DFT results

Task: estimate the r2SCAN on HSE06 geometries result for a N(O) center in θ-Al₂O₃ (C2/m) (charge +2, spin 1/2, on the O site with 3 Al at a mean 1.83 Å, about C1 symmetry, nucleus: Al with 4 O at 1.72 to 1.85 Å, 2.7 Å from the atom with the most spin) (remark: the isotropic part lacks core polarization).
Answer: isotropic ²⁷Al hyperfine coupling a -4.60 MHz and axial ²⁷Al hyperfine coupling b (A∥ = a + 2b) 0.96 MHz

Q: What does HSE06 give for a vacancy of Al in wurtzite AlN (P63mc) (charge -1, spin 1, about Cs symmetry, nucleus: Al with 4 N at 1.87 to 1.89 Å, 1.87 Å from the atom with the most spin, mean of 2 alike) (remark: the isotropic part lacks core polarization)?
A: The isotropic ²⁷Al hyperfine coupling a is -14.3 MHz and the axial ²⁷Al hyperfine coupling b (A∥ = a + 2b) is 0.58 MHz.